The (110) facet of MgScCuZn (F-43m) (9.0 Å film) was studied in v2-sregTM (remark: doubtful), where its density of states within about 0.2 eV of the Fermi level equals 0.538 states/eV per atom.

Within DFT (r2SCAN), Zr3Se4 (C2/m) is found to have a computed band gap of 0.00 eV.

The (100) facet of Zr2Si (I4/mmm) (9.7 Å film) was studied in DFT (r2SCAN), where its work function equals 3.58 eV.

Within PET-OMat-S (machine-learned potential), the (10-10) facet of YbPdPb (P-62m) (6.8 Å film) is found to have a surface energy of 0.92 J/m2.

The (010) facet of La3FeAu (C2/m) (7.7 Å film) was studied in DFT (PBEsol), where its surface energy equals 0.80 J/m2.

Within DFT (PBEsol), a Ge_Sn center in Fe6SnSi (P4/mmm) (1 in 4) is found to have a lattice constant a of 3.969 Å, a lattice constant c of 5.848 Å, a mean distance from the doped site to its 14 nearest neighbours of 2.621 Å and a change in volume per atom of -1.939 %.

Within r2SCAN+D3(BJ)-ATM, a neutral Cu_i center in Cu2ZnI4 (I-42m) (35-atom cell, from the pure elements) is found to have a defect formation energy of 2.21 eV.

Within DFT (PBEsol), TaRu2In (P4/mmm) is found to have a lowest optical phonon at the zone centre (negative if imaginary) of 107.2 cm⁻¹.

Within DFT (r2SCAN), a Li_Ag center (site 3 of 5) in PdAg5Sn2 (P3m1) (20% Li) is found to have a density of states within about 0.4 eV of the Fermi level of 0.313 states/eV per atom.

Within hybrid DFT (HSE06), the (100) facet of Ag2Cu3 (P4/mmm) (9.8 Å film) is found to have a density of states within about 0.2 eV of the Fermi level of 0.221 states/eV per atom.

Within r2SCAN+D3(BJ)-ATM, a neutral V_S center in BaZnS2O8 (P-3) (36-atom cell) is found to have a computed gap between filled and empty levels of 2.179 eV.

The (100) surface of Ni3Si (I4/mmm) (5.2 Å film) was studied in TASK, where its work function equals 4.47 eV.